Computed values

Task: estimate the r²SCAN result for Mo at the Σ9 (221)[1-10] symmetric tilt grain boundary in fcc Cu (one solute atom per 0.77 nm²) (remark: only its sign was checked against measurements).
Answer: change in Griffith work of interfacial separation per solute atom (Rice-Wang, negative if embrittling), solute at the energetically preferred site on either fracture surface 0.01 eV and solute-induced change in work of separation, with the solute at its most stable site on either fracture surface 0.00 J m-2

Task: estimate the PBEsol result for Si at the Σ9 (114)[1-10] symmetric tilt grain boundary in bcc Mo (one solute atom per 0.84 nm²) (remark: only its sign in r2SCAN was checked against measurements).
Answer: change in Griffith work of interfacial separation per solute atom (Rice-Wang, negative if embrittling), solute at the energetically preferred site on either fracture surface -0.43 eV